Crystal	Space group	Theory	Result
GaBNP	Pmn21	r2SCAN meta-GGA	average volume per atom 11.7 A^3/atom
ordered Mo$_{0.5}$W$_{0.5}$SiO$_{4}$	No. 71	DFT (PBEsol)	net magnetic moment μ 0.02 Bohr magnetons per atom